First-principles data

- reaction CO* → C* + O* on Mo(110) precovered with 2.3 acac per nm², 1.75 nm² cell, acac: acetylacetonate: optB88-vdW//rev-vdW-DF2 (remark: the same calculation in rev-vdW-DF2 missed its lab check on clean surfaces' barriers; the layer has a lower arrangement that the search missed; any barrier to entering the layer is left out) ETS relative to the gas-phase reactant -1.15 eV